In experiments on Pb0.5Sr0.5TiO3 (alloy), the optical gap is 3.55 eV (film). DFT (PBEsol) gives a neutral vacant titanium site in SrPbTi2O6 (Pmm2) (30-atom supercell) (remark: doubtful) a theoretical largest gap near EF of 1.336 eV.

DFT (r2SCAN) predicts that a neutral vacant silver site in AgCuAl2 (P2/m) (32-atom supercell) has a DOS near EF (about ±0.4 eV) of 0.325 states/eV per atom.